DFT results

| crystal | symmetry | case | functional | remark | result | experiment |
|---|---|---|---|---|---|---|
| SnGeSi | C2/m | - | GFN1-xTB (tight binding) | without LO-TO splitting | highest zone-center phonon frequency 443 cm-1 | - |
| Sc6AlGaN2 (scandium aluminum gallium nitride) | Fm-3m | - | DFT (PBEsol) | - | lowest optical phonon at the zone centre (negative if imaginary) 105.9 cm⁻¹ | - |
| CuNb2Sb3 (copper niobium antimonide) | P-4m2 | - | DFT (PBEsol) | - | density of states within about 0.2 eV of the Fermi level 0.582 states/eV per atom; shear modulus (Hill average) 82.44 GPa; Young's modulus (Hill average) 205.5 GPa; elastic constant C11 207.4 GPa; elastic constant C12 106.8 GPa; elastic constant C13 85.13 GPa | - |
| rhombohedral lanthanum ferrite | - | - | HISS | - | net magnetic moment 1.00 μB/atom | LaFeO3 (orthorhombic perovskite, Pnma): saturation moment per atom 0.0088 μB (single crystal, in a saturating field, weak ferromagnetic moment of canted antiferromagnet) |
| YSc2In2N5 (yttrium scandium indium nitride) | R-3m | - | DFT (r2SCAN) | - | hole mass (harmonic mean over directions) 0.440 m_e | - |
| Zr2NbTaN4 | Pmm2 | - | DFT-LDA | - | density of states within about 0.2 eV of the Fermi level 0.421 states/eV per atom | - |
| ScAlSn | I4/mmm | - | DFT (r2SCAN) | - | resistivity times mean free path, ρλ (along c) 17.09 10⁻¹⁶ Ω m² | - |
| lithium thiophosphate | P-43m | - | revTPSS | - | computed band gap 3.33 eV | - |
| K3Ga3S3Te2Se | P31m | - | r2SCAN+D3(BJ) | - | lowest optical phonon at the zone centre (negative if imaginary) -125.5 cm⁻¹ | - |
| VP2 | C2/m | - | SCAN | doubtful: it includes the strain energy of another functional's geometry | formation energy -0.66 eV/atom | - |
| Ti2VMoC4 (titanium vanadium molybdenum carbide) | R3m | - | BEEF-vdW | - | volume 9.9 Å³/atom | - |
| Ca2AlF8 (calcium aluminum fluoride) | C2/m | under +1.5% shear between [100] and [010] | SevenNet-0 (machine-learned potential) | - | lowest optical phonon at the zone centre (negative if imaginary) 71.76 cm⁻¹ | - |